| Crystal | Space group | Case | Functional | Remark | Result |
|---|---|---|---|---|---|
| TiGe2(111) grown on MgO(100) | - | - | r²SCAN+rVV10 | - | shortest nearest-neighbor distance across the interface 2.98 Å; interface dipole barrier 0.478 eV |
| ZnF2(100) with a TiW(110) [bcc (110)] overlayer | - | - | r²SCAN+rVV10 with HSE06 band edges | this method failed a lab check: a barrier's change between two metals on one substrate | Schottky barrier height for electrons 1.26 eV; Schottky barrier height for holes 4.89 eV |
| InxGa1−xAs (x = 0.5625)/In0.25Al0.75As0.5Sb0.5 on In0.625Al0.375As(001) | - | - | HSE06 with spin–orbit coupling | - | band offset CBM(In0.25Al0.75As0.5Sb0.5) − CBM(In0.5625Ga0.4375As) 1.06 eV; band offset VBM(In0.5625Ga0.4375As) − VBM(In0.25Al0.75As0.5Sb0.5) -0.0817 eV; calculated bandgap of In0.5625Ga0.4375As 0.540 eV; calculated bandgap of In0.25Al0.75As0.5Sb0.5 1.52 eV |
| TiC(100) grown on MnGa(001) | - | - | r²SCAN+rVV10 | - | work of separation 2.93 J/m2; shortest nearest-neighbor distance across the interface 2.03 Å |
| Pm-3m YbHg(100) on Pbcn Rh2O3(100) | - | - | r²SCAN+rVV10 | - | shortest nearest-neighbor distance across the interface 2.14 Å; interface dipole barrier -1.45 eV |
| CaS(100)/Ga2AsP(001) [zincblende (100)] heterostructure | - | - | r²SCAN+rVV10 with HSE06 band edges | - | band offset VBM(CaS) − VBM(Ga2AsP) -1.69 eV; band offset CBM(CaS) − CBM(Ga2AsP) -0.0540 eV |
| ZnF2(100) grown on Ag2SiO3(011) | - | - | r²SCAN+rVV10 | - | work of separation 0.839 J/m2; shortest nearest-neighbor distance across the interface 2.00 Å; interface dipole barrier 1.41 eV |
| InxGa1−xAs (x = 0.4375)/Al0.6875Ga0.3125As0.75Sb0.25 on In0.25Al0.75As(001) | - | - | HSE06 with spin–orbit coupling | - | band offset CBM(Al0.6875Ga0.3125As0.75Sb0.25) − CBM(In0.4375Ga0.5625As) 0.792 eV; band offset VBM(In0.4375Ga0.5625As) − VBM(Al0.6875Ga0.3125As0.75Sb0.25) 0.107 eV; calculated bandgap of In0.4375Ga0.5625As 0.743 eV; calculated bandgap of Al0.6875Ga0.3125As0.75Sb0.25 1.64 eV |
| hexagonal Zr13Be4B22 | P-6, no. 174 | - | DFT (r2SCAN) | - | exothermicity of the reaction with Mg(s) 0.00 eV per Mg atom; first-step mass gain due to Mg uptake 0.0 % |
| Pm-3m TbHg(111) on P63mc AlN(10-10), fit 2 | - | - | r²SCAN+rVV10 with HSE06 band edges | this method failed a lab check: a barrier's change between two metals on one substrate; 4f levels left out | Schottky barrier height for electrons 2.44 eV; Schottky barrier height for holes 3.21 eV |
| rhombohedral Al2O3(01-12)/trigonal SiO2(01-11) heterostructure | - | - | r²SCAN+rVV10 with HSE06 band edges | - | band offset VBM(Al2O3) − VBM(SiO2) 0.621 eV; band offset CBM(Al2O3) − CBM(SiO2) 0.953 eV |
| LiBr(100) grown on MgSc2S4(100) | - | - | r²SCAN+rVV10 | - | work of separation 0.176 J/m2; shortest nearest-neighbor distance across the interface 2.48 Å; interface dipole barrier -0.744 eV |
| BaMg2P2(0001) grown on Si(111), lattice match 2 | - | - | r²SCAN+rVV10 | - | shortest nearest-neighbor distance across the interface 2.38 Å |
| a-SiO2/a-HfO2 (oxide layer: 75% Ti + 25% Pa) | - | - | DFT (r2SCAN) | a learned potential made the glass | Vt shift -0.045 V; thickness increase 2.65 Å; formation energy per cation from the crystalline oxide 0.120 eV |
| Pt(100) grown on YSb(100) | - | - | r²SCAN+rVV10 | - | work of separation 3.25 J/m2; shortest nearest-neighbor distance across the interface 2.63 Å; contact potential 1.75 eV |
| ZnSiAs2(110)/Si(110) heterostructure | - | - | r²SCAN+rVV10 with HSE06 band edges | - | band offset VBM(ZnSiAs2) − VBM(Si) -0.0880 eV; band offset CBM(ZnSiAs2) − CBM(Si) 0.490 eV |
| Pm-3m KMgF3(100) on P4/nmm LaCuOSe(102) | - | - | r²SCAN+rVV10 with HSE06 band edges | - | band offset VBM(KMgF3) − VBM(LaCuOSe) -5.07 eV; band offset CBM(KMgF3) − CBM(LaCuOSe) 2.10 eV |
| P6/mmm LaZn5(0001) on F-43m ZnS(110) | - | - | r²SCAN+rVV10 with HSE06 band edges | this method failed a lab check: a barrier's change between two metals on one substrate | Schottky barrier height for electrons 1.43 eV; Schottky barrier height for holes 1.97 eV |
| Pt(001)/ZrSiO4(100) (zircon structure) interface | - | - | r²SCAN+rVV10 | - | interfacial separation 1.88 Å |
| R-3m BaTiF6(11-20) on I41/amd SrCu2O2(101) | - | - | r²SCAN+rVV10 | - | work of separation 0.607 J/m2; shortest nearest-neighbor distance across the interface 2.12 Å; interface dipole barrier 1.37 eV |
| SnS2(0001)/GaP(111)B heterostructure | - | - | r²SCAN+rVV10 with HSE06 band edges | - | band offset VBM(SnS2) − VBM(GaP) -1.89 eV; band offset CBM(SnS2) − CBM(GaP) -1.82 eV |
| hexagonal PrRh4Ga | P6/mmm, no. 191 | - | DFT-PBEsol | - | formation energy -0.50 eV per atom |
| cubic MgZr3N | Pm-3m, no. 221 | (1 1 0) surface plane | r²SCAN+rVV10 | - | surface energy 2.26 J/m2 |
| KCl(110) grown on TlCl(110) | - | - | r²SCAN+rVV10 | - | work of separation 0.360 J/m2; shortest nearest-neighbor distance across the interface 3.05 Å; interface dipole barrier -0.514 eV |